Within DFT (r2SCAN), B₂BaO₆Pb (R3̄) is found to have a lowest ω_opt(Γ) (< 0 if imaginary) of 79.12 1/cm, an average electronic part of the relative permittivity of 3.550, a direction-averaged n(0) of 1.884 and a signed birefringence (nε − nω) of -0.203. BaBi₂O₆Zr (R3̄) was studied in DFT (PBEsol), where its formation energy from the elements equals -2.17 eV/atom. Within rVV10, Al₂Mg₂SeTe₄ (P3̄m1) is found to have a theoretical direct band gap of 0.688 eV. CaCsF₄Tl (I4mm) was studied in DFT (PBEsol), where its volume equals 20.0 Å³ per atom. Within DFT (LDA), Ga4AlN4As (I-4m2) (at 20 GPa) is found to have a volume of 11.5 Å³ per atom. BaO₈Si₂Sr₂Zn (P3̄m1) ((112̄0)-plane biaxial strain: -2.25%, cell clamped out of plane) was studied in DFT (r2SCAN), where its theoretical bandgap equals 5.68 eV. Within DFT (r2SCAN), Ba3HfZrTiO9 (P3m1) (+2% biaxial strain in the (0001) plane) (remark: without LO-TO splitting) is found to have a maximum zone-center phonon frequency (no LO-TO splitting) of 755 1/cm. Within DFT (r2SCAN), NiPt₂Zr (P4/mmm) is found to have a formation energy from the elements of -0.92 eV/atom.